| crystal | symmetry | method | electron density of states mass [m_e] | effective density of conduction states at 300 K [per cm³] | distance to the next conduction band [eV] | hole mass [m_e] | hole density of states mass [m_e] | effective density of valence states at 300 K [per cm³] |
|---|---|---|---|---|---|---|---|---|
| Na2Ga2O2SeS | Pm | DFT-r2SCAN | 0.29 | 3.9e+18 | 1.74 | 0.74 | 2.1 | 7.8e+19 |